DFT results

formula	system	functional	remark	energy barrier for the molecule to penetrate the adlayer, relative to the gas phase [eV]
Al(CH3)3 adsorbed on CH3-precovered Mo(110) with 7.1 CH3 per nm²	1.12 nm² cell	rev-vdW-DF2	a rough estimate, and no saddle; the path's top lies elsewhere	0.41